First-principles data

ωB97M(2) with measured sublimation enthalpies and rev-vdW-DF2's formation energy of the solid predicts that the reaction 3 Mo(CO)6(g) + 2 Si2Cl6(g) → Mo3Si(s) + 3 SiCl4(g) + 18 CO(g) (remark: the same calculation in ωB97M-V missed its lab check) has a ΔH_r at 298 K of 7.44 eV.
CCSD(T) with measured sublimation enthalpies predicts that the reaction Rh(acac)(cod)(g) + 3/4 CH3OH(g) → Rh(s) + CH2CO(g) + 5 C2H4(g) + 7/4 CO(g) (acac: acetylacetonate, cod: 1,5-cyclooctadiene) has a ΔH_r at 298 K of 4.58 eV.